Within DFT (r2SCAN), the complex formed by Al on the In site and a H interstitial in cubic In2O3 (q = +1, In site (6 × O, 2.18 Å)) (remark: such values missed their lab check, which had only other elements) is found to have an In 3d XPS binding energy shift from the pristine host (initial-state approximation, one atom 2.8 Å away from the defect center) of 0.50 eV, an In 3d XPS binding energy shift from the pristine host (initial-state approximation, one atom 2.9 Å away from the defect center) of 0.35 eV, an indium 3d initial-state core-level shift (CLS) in binding energy with respect to the pristine crystal, for the one atom with the lower value among 2 inequivalent types 3.1 Å from the center of the defect of 0.35 eV, an In 3d BE(defective) − BE(pristine), initial state only, single atom, higher-valued of 2 kinds of site at 3.1 Å from the defect centre of 0.59 eV, an In 3d XPS binding energy shift from the pristine host (initial-state approximation, one atom 3.3 Å away from the defect center) of 0.67 eV and an In 3d XPS binding energy shift from the pristine host (initial-state approximation, one atom 4.0 Å away from the defect center) of 0.35 eV.